Simulation summary

When ordered In0.2Ga0.8As0.2P0.2Sb0.6 (P1) is calculated with MACE-MPA-0 (machine-learned potential), the bulk modulus is 51 GPa.
When the rubidium sodium phosphide Rb2NaP (P63/mmc) is calculated with vdW-DF3-opt2, the bulk modulus is 16 GPa.
We ran PET-OMat-S (machine-learned potential) on the ruthenium platinum nickel silicide Ru2PtNiSi4 (Amm2) and found that its bulk modulus is 194 GPa.
When MgPbZn2Se2S2 (Cm) is calculated with GGA-PBEsol, the bulk modulus is 52 GPa.